Simulation summary

1. perovskite YGaO3 in Pnma: HSE06 calculated direct gap E<sub>g</sub>,dir 5.830 eV
2. LaTiSnO<sub>6</sub> in I-4: PBEsol (remark: doubtful: the cell and its end members may not have kept one structure) E<sub>mix</sub> (ref. LaTi<sub>2</sub>O<sub>6</sub> and LaSn<sub>2</sub>O<sub>6</sub>, both I-42m) 5.584 meV atom⁻¹
3. YClBr<sub>2</sub> in C2/m, free-standing 2D crystal, 2-layer: HISS ionization energy 8.8 eV
4. Nb<sub>5</sub>MoPt<sub>2</sub> in P-4m2: SevenNet-0 (machine-learned potential) G<sub>VRH</sub> 44.96 GPa, VRH Young's modulus 125.9 GPa, maximum zone-centre vibrational frequency of the computational cell 217.0 1/cm, E<sub>mix</sub> (ref. Mo<sub>3</sub>Pt and Nb<sub>3</sub>Pt, both Pm-3n) -32.80 meV atom⁻¹, ν (Hill average) 0.400, polycrystalline longitudinal elastic wave velocity v<sub>l</sub> 4.865 km/s
5. RuPtRh<sub>4</sub>Co<sub>2</sub>Al<sub>8</sub> in P2/m: LDA electronic density of states near the Fermi level (within about 0.4 eV) 0.387 states/eV per atom
6. Na<sub>4</sub>Ag<sub>2</sub>PSb in Amm2, point defect S<sub>Sb</sub>, 1 out of 4: LDA (remark: doubtful: it includes the strain energy of another functional's geometry) substitution energy E<sub>sub</sub> -0.8 eV
7. WMoSe<sub>2</sub>Te<sub>2</sub>, neutral point defect V<sub>Te</sub> in a sheet, 36-atom host supercell, chemical potentials taken from the elemental phases: TM (remark: doubtful: it includes the strain energy of another functional's geometry) energy of formation 2.6 eV
8. (10-10) Zr<sub>2</sub>V<sub>3</sub>Ru surface in P6<sub>3</sub>/mmc, 13.6 Å thick: r2SCAN electronic density of states near the Fermi level (within about 0.2 eV) 0.979 states/eV per atom